With transition-state theory on r2SCAN+rVV10, we obtain for the reaction Si-H* + MoOCl4 → Si-Cl* + MoHOCl3 on α-cristobalite SiO2(101) with 4.9 Si-H per nm² (1.63 nm² cell, gas at 10 Pa) (remark: this method missed its lab check on sticking probabilities) a log10 of the net rate per site in s⁻¹ at 150 °C, ignoring competing reactions of -8.7, a log10 of the net rate per site in s⁻¹ at 250 °C, ignoring competing reactions of -7.1, a log10 of the net rate per site in s⁻¹ at 350 °C, ignoring competing reactions of -6.1 and a log10 of the net rate per site in s⁻¹ at 450 °C, ignoring competing reactions of -5.3.
Calculations on the reaction Hf(NMe2)4 → C8H23HfN4* + H* (by C-H scission; Hf(NMe2)4 = tetrakis(dimethylamido)hafnium) at a full inhibitor layer of hexafluoroacetylacetone (enol) (bound by Hhfac → C5HO2F6* + ½ H2; 2.0 per nm²) on W(110) (clean surface) (supercell area 1.48 nm², p_gas = 10 Pa) with transition-state theory on rev-vdW-DF2//r2SCAN+rVV10 (remark: not checked against measurements; a product has no bond to the surface, and might desorb; assumes that the H is carried off; the inhibitors move aside, over an unknown barrier; with estimated vibrations) yield a log10 of the net rate per site in s⁻¹ at 150 °C, ignoring competing reactions of -1.7, a log10 of the net rate per site in s⁻¹ at 250 °C, ignoring competing reactions of -2.7 and a log10 of the net rate per site in s⁻¹ at 350 °C, ignoring competing reactions of -3.3.
Calculations on the reaction N-H* + Hf(NMe2)4 → N-Hf(NMe2)3* + HNMe2 (Hf(NMe2)4 = tetrakis(dimethylamido)hafnium) at a full inhibitor layer of acetylacetone (enol) (bound by Hacac + NH2* → C5H7O2* + NH3; 3.4 per nm²) on amorphous Si3N4 with 4.3 NH2 and 4.3 NH per nm² (1.16 nm² cell, gas at 10 Pa) with transition-state theory on HSE06-D3(BJ)//r2SCAN+rVV10 (remark: not checked against measurements; from a constrained structure, not a true saddle; its edge-sharing tetrahedra may be unusually reactive; one patch of a glass that a learned potential made; the final products' energy is unknown; the slab has a lower form; with estimated vibrations) yield a log10 of the net rate per site in s⁻¹ at 150 °C, ignoring competing reactions of -67.3, a log10 of the net rate per site in s⁻¹ at 250 °C, ignoring competing reactions of -55.7 and a log10 of the net rate per site in s⁻¹ at 350 °C, ignoring competing reactions of -47.9.
With transition-state theory on r2SCAN+rVV10, we obtain for the reaction F* + MoOCl4 → MoOFCl4* (bound by one of its O in the place of that F) on amorphous Al2O3 with 7.2 F per nm² (1.11 nm² cell, gas at 10 Pa) (remark: this method missed its lab check on sticking probabilities; includes a rearrangement of the surface; one patch of a glass that a learned potential made; the product can fall back, so it assumes a further step that takes 1 s; the slab has a lower form; with estimated vibrations) a log10 of the net rate per site in s⁻¹ at 150 °C, ignoring competing reactions of -7.6, a log10 of the net rate per site in s⁻¹ at 250 °C, ignoring competing reactions of -8.4, a log10 of the net rate per site in s⁻¹ at 350 °C, ignoring competing reactions of -9.4 and a log10 of the net rate per site in s⁻¹ at 450 °C, ignoring competing reactions of -10.1.
Calculations on the reaction [C4H9S]* + Hf(OtBu)4 → OtBu* + [C4H9S]Hf(OtBu)3 (Hf(OtBu)4 = tetrakis(tert-butoxo)hafnium) at a full inhibitor layer of butanethiol (bound by BuSH → C4H9S* + ½ H2; 5.7 per nm²), less one molecule per cell, on Ru(0001) (clean surface) (supercell area 1.57 nm², p_gas = 10 Pa) with transition-state theory on r2SCAN+rVV10 (remark: not checked against measurements; a surface atom is drawn up, over an unknown barrier; an inhibitor lifts off the surface, over an unknown barrier; from a constrained structure, not a true saddle; the final products' energy is unknown; with estimated vibrations) yield a log10 of the net rate per site in s⁻¹ at 150 °C, ignoring competing reactions of -70.3, a log10 of the net rate per site in s⁻¹ at 250 °C, ignoring competing reactions of -57.9 and a log10 of the net rate per site in s⁻¹ at 350 °C, ignoring competing reactions of -49.4.